Calculated properties

| crystal | space group | theory | computed smallest valence-to-conduction band gap at the same k-point [eV] |
|---|---|---|---|
| PbSi2C3 | Imm2 | HSE06 | 1.538 |